Simulation summary

Calculations on the (100) surface plane of intermetallic CoSn2 [I4/mcm, no. 140] (slab thickness = 9.4 Å) with DFT-HSE06 yield a work function of 4.34 eV.
Calculations on a neutral Nb-on-Te antisite defect (site 4 of 8) in niobium tungsten molybdenum telluride (NbW2MoTe8) [P3m1, no. 156] (simulation box of 36 atoms) with DFT-r2SCAN yield a density of states within about 0.4 eV of the Fermi level of 0.319 states/eV per atom.
Calculations on BN [F-43m, no. 216] with DFT-r2SCAN yield an onset of strong absorption (10 per μm) of 9.539 eV, a reflectance at 589 nm of 12.32 %, a refractive index at 589 nm of 2.082, an extinction coefficient at 589 nm of 0.000, a refractive index at 193 nm of 2.308 and an extinction coefficient at 193 nm of 0.000. In experiments on it, the refractive index is 2.117 (cubic (zincblende), at 589 nm, 300 K).
Calculations on a neutral Po vacancy in La4PoTe3 [Pm-3m, no. 221] (32-atom cell, μ_i = μ_i(pure element)) with DFT-r2SCAN yield a defect formation energy of 3.66 eV.
Calculations on B2 ScIr with r2SCAN+rVV10 yield a theoretical band gap of 0.00 eV.
With PET-OMat-S (machine-learned potential), we obtain for yttrium nickel indium germanide (Y2Ni3InGe4) [P-4m2, no. 115] a volume of 17.5 Å³ per atom.
With SOGGA, we obtain for intermetallic ZrPd3 [I4/mmm, no. 139] an elastic constant C13 of 161.3 GPa, an elastic constant C33 of 280.4 GPa, an elastic constant C44 of 109.1 GPa, a Poisson's ratio (Hill average) of 0.316, a longitudinal speed of sound in a polycrystal of 5.313 km/s and a transverse speed of sound in a polycrystal of 2.757 km/s.
Calculations on a neutral Si vacancy (site 3 of 7) in Ge5Si7 [Pm, no. 6] (simulation box of 24 atoms) with GFN1-xTB (tight binding) yield a theoretical gap between filled and empty levels of 0.000 eV.
With SevenNet-l3i5 (machine-learned potential), we obtain for Ga4AlN2AsP2 [Pm, no. 6] a volume of 17.5 Å³ per atom.
Calculations on Te substituting for Sb (next to 5 In and 1 Sb) in In3AsSb2 [Cm] (1 in 8) with SOGGA (remark: doubtful: it includes the strain energy of another functional's geometry) yield a substitution energy of -0.56 eV.
Calculations on a two-dimensional crystal of tantalum telluride (TaTe2) [R3m, no. 160] (2-layer) with rVV10 yield a density of states within about 0.2 eV of the Fermi level of 0.976 states/eV per atom.
Calculations on a neutral In vacancy in intermetallic Ir7In [Fm-3m, no. 225] (simulation box of 32 atoms) with DFT (LDA) (remark: doubtful) yield a density of states within about 0.4 eV of the Fermi level of 0.857 states/eV per atom.
With DFT-r2SCAN, we obtain for ZnGa2Po4 [I-42m, no. 121] an energy of formation of -0.27 eV per atom.
With DFT-HSE06, we obtain for intermetallic Ba2Mg6In [C2/m, no. 12] (remark: doubtful) a density of states within about 0.2 eV of the Fermi level of 0.468 states/eV per atom.
Calculations on a neutral W self-interstitial in α-WP2 (simulation box of 36 atoms) with r2SCAN+SOC yield a density of states within about 0.4 eV of the Fermi level of 0.346 states/eV per atom.
With DFT-HSE06, we obtain for Ag replacing Cu in potassium copper hydride (KCuH2) [C2/m, no. 12] (sublattice concentration 1/8) a theoretical widest gap near the Fermi level of 2.188 eV and a theoretical gap between filled and empty levels of 2.188 eV.
Calculations on the (001) surface plane of ZrSi2O6 [C2/c, no. 15] (slab thickness = 10.2 Å) with DFT-HSE06 yield a mean distance to the nearest neighbour of 1.668 Å, a distance between the film's outermost nuclei of 9.640 Å and a shortest distance between two atoms of 1.600 Å.
With DFT-r2SCAN, we obtain for the (010) surface of Ge3SiC [Cm] (7.3 Å film) a theoretical band gap of 0.41 eV.
Calculations on Nb3Rh7 [C2/m] with DFT-PBEsol yield a bulk modulus of 269 GPa.
Calculations on the (100) surface of V4Fe4Ir5 [I4/m] (9.4 Å film) with DFT-PBEsol (remark: doubtful) yield a mean distance to the nearest neighbour of 2.456 Å, a distance between the film's outermost nuclei of 9.038 Å and a shortest distance between two atoms of 2.427 Å.
Calculations on Mn replacing Ir in intermetallic Mg4IrPtSn2 [P-6m2, no. 187] (sublattice concentration 1/4) with DFT-r2SCAN yield a density of states within about 0.4 eV of the Fermi level of 0.273 states/eV per atom, a spin polarisation near the Fermi level of -25.63 % and a largest spin moment on one atom of 3.528 μB.
Calculations on As substituting for Sb in Sc2SbSe [P-6m2] (1 in 12) with DFT-PBEsol yield a density of states within about 0.4 eV of the Fermi level of 0.516 states/eV per atom.
With DFT-HSE06, we obtain for rhodium phosphide (Rh3P2) [C222, no. 21] a density of states within about 0.4 eV of the Fermi level of 0.337 states/eV per atom.
With DFT-HSE06, we obtain for the (11-20) surface of Pb2CdSTe2 [P-3m1] (4.3 Å film) a theoretical smallest direct gap of 1.987 eV.